We ran DFT-r2SCAN on Cu1 P1 Se1 (Pnma, #62) and found that its mean Bader basin volume (Cu) is 14.5 Å³, its mean Bader basin volume (P) is 18.8 Å³ and its mean Bader basin volume (Se) is 24.7 Å³.
We ran DFT-r2SCAN on At2 Mg1 O6 (P21, #4) and found that its mean Bader basin volume (Mg) is 4.7 Å³, its mean Bader basin volume (At) is 16.1 Å³ and its mean Bader basin volume (O) is 15.0 Å³.
When ScTaPt4 (C2/m) is calculated with DFT-r2SCAN, the mean Bader basin volume (Sc) is 9.6 Å³, the mean Bader basin volume (Ta) is 12.3 Å³ and the mean Bader basin volume (Pt) is 18.8 Å³.
We ran DFT-r2SCAN on Co2 Ta1 Ti1 (Fm-3m, #225) and found that its mean Bader basin volume (Ti) is 9.7 Å³, its mean Bader basin volume (Ta) is 15.4 Å³ and its mean Bader basin volume (Co) is 15.2 Å³.